Calculated properties

Within TPSS, Cd on the Al site (Cd_{Al}) (site 2 of 4) in trigonal Ir-Al compound IrAl (space group P3m1, No. 156) (1-in-16 doping, with -3% equibiaxial strain parallel to (0001)) is found to have a DOS within ~0.4 eV of E_F of 0.546 states/eV per atom.

A 2D sheet of tantalum molybdenum sulfide (TaMoS4) was studied in DFT-PBEsol, where its DOS within ~0.4 eV of E_F equals 0.428 states/eV per atom.

Within DFT-PBEsol, a neutral vacancy on the Au sublattice (V_{Au}) in cubic Y-Au-Pb compound YAuPb (space group F-43m, No. 216) (24-atom simulation cell) is found to have a DOS within ~0.4 eV of E_F of 0.218 states/eV per atom.

A neutral Sc-on-Al antisite in ScAl (space group R-3m) (under +4.5% of biaxial strain in the (111) plane, 32-atom cell) was studied in DFT-PBEsol, where its DOS within ~0.4 eV of E_F equals 0.711 states/eV per atom.

orthorhombic vanadium tungsten nitride (VWN2) (space group Imm2, No. 44) was studied in optB88-vdW, where its DOS within ~0.4 eV of E_F equals 0.508 states/eV per atom.

LaRu2Al2B (space group P4/mmm) was studied in rSCAN, where its DOS within ~0.4 eV of E_F equals 0.378 states/eV per atom.

Within DFT-PBEsol, Cd on the Cu site (Cd_{Cu}) in orthorhombic calcium copper germanide (Ca2CuGe) (space group Amm2, No. 38) (with 16.7% cadmium) is found to have a DOS within ~0.4 eV of E_F of 0.614 states/eV per atom.

Si on the C site (Si_{C}) in trigonal hafnium niobium carbide (HfNbC2) (space group P3m1, No. 156) (1-in-18 replacement) was studied in DFT-PBEsol, where its DOS within ~0.4 eV of E_F equals 0.379 states/eV per atom.

Te on the Se site (Te_{Se}) in hexagonal TaMoS2Se2 (space group P-6m2, No. 187) (1-in-8 replacement) was studied in rev-vdW-DF2 (remark: doubtful), where its DOS within ~0.4 eV of E_F equals 0.418 states/eV per atom.

Sb on the Ge site (Sb_{Ge}) in monoclinic PtPdGeSi (space group P21/m, No. 11) (1-in-8 replacement) was studied in r²SCAN+rVV10, where its DOS within ~0.4 eV of E_F equals 0.268 states/eV per atom.

Within DFT-PBEsol, tetragonal sodium aluminum germanide (NaAlGe) (space group P4/nmm, No. 129) is found to have a DOS within ~0.4 eV of E_F of 0.166 states/eV per atom.

Within DFT-PBE, a neutral vacancy on the Ge sublattice (V_{Ge}) (site 6 of 6) in monoclinic SnPbSi4Ge6 (space group Pm, No. 6) (24-atom simulation cell) is found to have a DOS within ~0.4 eV of E_F of 0.239 states/eV per atom.

hexagonal Na-Cd-Ag compound Na9Cd2Ag16 (space group P-62m, No. 189) (well-separated dopants) was studied in rev-vdW-DF2, where its DOS within ~0.4 eV of E_F equals 0.268 states/eV per atom.

Within vdW-DF, a neutral Au-on-Sn antisite (site 2 of 2) in PtAuSn8 (space group C2) (30-atom cell) is found to have a DOS within ~0.4 eV of E_F of 0.417 states/eV per atom.

Within r²SCAN+rVV10, trigonal SnMoS2Se2 (space group P3m1, No. 156) is found to have a DOS within ~0.4 eV of E_F of 0.170 states/eV per atom.

rhombohedral potassium copper arsenide (KCu4As2) (space group R-3m, No. 166) was studied in DFT-PBE, where its DOS within ~0.4 eV of E_F equals 0.260 states/eV per atom.

rock-salt TiN (space group Fm-3m) was studied in DFT-PBE, where its DOS within ~0.4 eV of E_F equals 0.398 states/eV per atom.

orthorhombic magnesium copper oxide (MgCu2O3) (space group Pmmn, No. 59) was studied in revPBE+D3(BJ), where its DOS within ~0.4 eV of E_F equals 0.372 states/eV per atom, its spin polarization near the Fermi level equals 6.44 % and its highest spin moment of any atom equals 0.108 μB. Experiment gives MgCu2O3 (Pmmn) an ordered moment of 0.32 μB (for Cu).

Al substituting for Ge (site 6 of 6) in Sn2Ge3 (space group Cm) (1 in 18) was studied in DFT-r2SCAN, where its DOS within ~0.4 eV of E_F equals 0.118 states/eV per atom.

Zr on the Ti site (Zr_{Ti}) in trigonal hafnium titanium selenide (HfTiSe4) (space group P-3m1, No. 164) (1-in-4 replacement) was studied in DFT-PBE, where its DOS within ~0.4 eV of E_F equals 0.192 states/eV per atom.

Mg on the Hg site (Mg_{Hg}) in cubic Pt-Hg compound PtHg4 (space group Im-3m, No. 229) (with 5% magnesium) was studied in DFT-PBE, where its DOS within ~0.4 eV of E_F equals 0.205 states/eV per atom.

Within DFT-r2SCAN, neutral B at an interstitial site (B_{i}) in C15 ZrMo2 (space group Fd-3m, No. 227) (24-atom simulation cell) is found to have a DOS within ~0.4 eV of E_F of 0.602 states/eV per atom.

tetragonal Ba2Sr2HfNbTi2O12 (space group P-4m2, No. 115) was studied in DFT-PBE (remark: doubtful), where its DOS within ~0.4 eV of E_F equals 0.166 states/eV per atom.

Within vdW-DF2, Hg substituting for Ga in Li2Ga (space group Cmcm) (1 in 12) is found to have a DOS within ~0.4 eV of E_F of 0.266 states/eV per atom.

As on the Si site (As_{Si}) in monoclinic Pd2Ni2SiGe3 (space group Pm, No. 6) (1-in-4 replacement) was studied in DFT-PBEsol, where its DOS within ~0.4 eV of E_F equals 0.342 states/eV per atom.

tetragonal Ti-Pd-Zn compound TiPdZn2 (space group P4/mmm, No. 123) was studied in DFT-PBEsol, where its DOS within ~0.4 eV of E_F equals 0.761 states/eV per atom.

Within DFT-PBEsol, In on the Si site (In_{Si}) (10-fold site) in monoclinic TiTaGe2Si2 (space group C2, No. 5) (with 8.33% indium) is found to have a DOS within ~0.4 eV of E_F of 0.309 states/eV per atom.

monoclinic Hf-Ti compound HfTi (space group C2/m, No. 12) was studied in DFT-PBE, where its DOS within ~0.4 eV of E_F equals 1.137 states/eV per atom.

Ge substituting for In in Al3In (space group I4/mmm) (1 in 9) was studied in DFT-PBE (remark: doubtful), where its DOS within ~0.4 eV of E_F equals 0.382 states/eV per atom.

Within DFT-PBE, orthorhombic Mo-Ru compound MoRu7 (space group Cmm2, No. 35) is found to have a DOS within ~0.4 eV of E_F of 0.804 states/eV per atom.

tetragonal Pt-Pd-Al compound PtPdAl2 (space group P4/mmm, No. 123) was studied in DFT-PBE, where its DOS within ~0.4 eV of E_F equals 0.341 states/eV per atom.

A neutral Au interstitial (Au_{i}) in rhombohedral Th-Au compound Th3Au4 (space group R-3, No. 148) (28-atom simulation cell) was studied in DFT-PBEsol, where its DOS within ~0.4 eV of E_F equals 0.818 states/eV per atom.